1. BaLa3Ac2Sb2Te4 (P4/mmm): r²SCAN+rVV10 formation energy per atom -1.76 eV per atom
2. Dy2W3O12 (R-3c): HSE06 (remark: 4f levels left out) theoretical band gap 6.17 eV
3. tetragonal Mg$_2$CdF$_6$ (P4$_2$/mnm): HSE06 theoretical band gap 7.02 eV
4. monoclinic Li$_2$Ba$_4$(O$_2$)$_5$ (P2$_1$/c): r2SCAN total magnetic moment per atom 0.00 μB per atom
5. orthorhombic Ga$_3$Te$_2$S (Cmcm): optB86b-vdW theoretical band gap 0.62 eV
6. triclinic TiV$_{47}$Ga$_{15}$BC$_{16}$(010) surface (P1): r2SCAN E$_{surf}$ 2.52 J m⁻²
7. rhombohedral Ba$_2$PbTiO$_6$ (R$\bar{3}$m): r2SCAN (remark: no self-trapped carrier was found) electron self-trapping energy 0.00 eV
8. triclinic Ca$_{15}$Zn$_4$BeO$_{20}$ (P1): r²SCANh cell volume per atom 12.9 Å³ per atom
9. rhombohedral Zn$_3$Re$_4$Si$_5$O$_6$N$_{10}$ (R3m): PBEsol bulk modulus B$_0$ 273 GPa
10. cubic Zr$_3$Zn (Pm$\bar{3}$n): r2SCAN D$_{calc}$ 6.82 g/cm3, energy relative to competing phases 37 meV/atom, cohesive energy 4.76 eV per atom, density of states at the Fermi level 0.93 per eV per atom
11. orthorhombic Fe$_6$B$_5$C (Amm2): r2SCAN cell volume per atom 8.1 Å³ per atom
12. tetragonal RhIn$_2$Ga(100) surface (P4$_2$/mnm): r²SCAN+rVV10 E$_{surf}$ 1.14 J m⁻²
13. tetragonal NaPt$_4$Si$_3$ (P4/mmm): r2SCAN cell volume per atom 16.1 Å³ per atom
14. tetragonal ScPt$_4$ (P4/m): r2SCAN theoretical band gap 0.00 eV
15. orthorhombic GeSeF$_2$ (Pna2$_1$): HSE06 theoretical E$_g$^dir 4.24 eV, theoretical electronic band gap E$_g$ with SOC included 4.14 eV, D$_{calc}$ 3.16 g/cm3, energy relative to competing phases -4 meV/atom
16. tetragonal LuSc$_4$RhPd$_3$Cu (P4/nmm): r2SCAN D$_{calc}$ 7.77 g/cm3, energy relative to competing phases 41 meV/atom, cohesive energy 4.99 eV per atom, density of states at the Fermi level 0.65 per eV per atom
17. trigonal NaSr$_6$Ni$_8$Ir$_2$Zn$_3$Si$_2$ (P$\bar{3}$m1): r²SCAN+rVV10 bulk modulus B$_0$ 46 GPa
18. monoclinic Ta$_7$V$_7$WPoO$_{40}$ (Cm): r²SCANh formation energy per atom -2.68 eV per atom
19. orthorhombic B$_2$AsP (Pna2$_1$): r²SCAN+rVV10 shear modulus G 156 GPa, elastic modulus 353 GPa
20. hexagonal TiAs (P6$_3$/mmc): r2SCAN D$_{calc}$ 5.90 g/cm3, energy relative to competing phases -156 meV/atom, cohesive energy 4.84 eV per atom, density of states at the Fermi level 0.47 per eV per atom
21. cubic DyOF (F$\bar{4}$3m): TASK (remark: 4f levels left out) theoretical E$_g$^dir − E$_g$ (TASK) 0.05 eV
22. orthorhombic Nb$_5$Bi$_2$Te$_2$ (Pmna): r²SCAN+rVV10 total magnetic moment per atom 0.00 μB per atom
23. tetragonal WZn$_3$As$_4$ (I$\bar{4}$2m): r²SCAN+rVV10 formation energy per atom 0.04 eV per atom
24. cubic Mo$_3$Pd$_{25}$In$_4$(210) surface (Pm$\bar{3}$m): r2SCAN E$_{surf}$ 1.85 J m⁻²
25. 2H-SiC, V$_{C}$ center: the study of a defect (r²SCAN, against HSE06's band edges) defect formation enthalpy at mid-gap E$_F$ under the growth conditions most favourable to the defect 4.16 eV
26. monoclinic Ta$_2$O$_3$(OH)$_4$·5H$_2$O (C2): HSE06 theoretical band gap 5.46 eV
27. Ba2NiIrO6 (I4/mmm): r²SCAN+U max. atomic moment 1.74 μB, magnetization 0.00 T, energy of the lowest non-ferromagnetic order relative to the ferromagnetic state -20 meV per magnetic atom
28. cubic Ta$_6$NiRh(111) surface (Pm$\bar{3}$), non-spin-polarized: r2SCAN workfunction 3.93 eV
29. monoclinic BCN (Pm): r²SCAN+rVV10 shear modulus G 106 GPa, elastic modulus 259 GPa
30. TiW4C5 (P63/mmc), (20-21) surface: r2SCAN E$_{surf}$ 3.56 J m⁻²
31. hexagonal RbY$_2$Te$_3$(0001) surface (P6$_3$/mmc): r²SCAN+rVV10 workfunction 1.83 eV
32. GaAlGeO5 (Pnma): HSE06 theoretical E$_g$^dir 4.26 eV, theoretical electronic band gap E$_g$ with SOC included 4.24 eV, D$_{calc}$ 5.03 g/cm3, energy relative to competing phases 84 meV/atom